DFT results

[PBE] Al3 Ga2 Sb5 (I-4m2, No. 119), under 6 GPa: mean electron mass = 0.28 m_e